crystal; system; functional; remark; outward kinetic energy left to the As once it has escaped (estimated after a recoil of 9.215 eV) [eV]
bare GaAs(110); recoil ejection of As from the surface, kick 25° from the outward normal at a random open azimuth to the As atom, which has 3 As-Ga bonds to the surface and is outermost, 1.35 nm² cell at 0 K; r²SCAN molecular dynamics; not checked against measurements; 0.51